Computed values

Formula; System; Method; net spin magnetization summed over all As sites [electrons]; net spin magnetization summed over all Ga sites [electrons]; net spin magnetization summed over all Ta sites [electrons]
GaAs; tantalum dopant on a gallium site (Ta(Ga)), net charge 0, total spin 1, approximate point group Td; PBEsol on HSE06 geometries; 0.34; 0.34; 1.32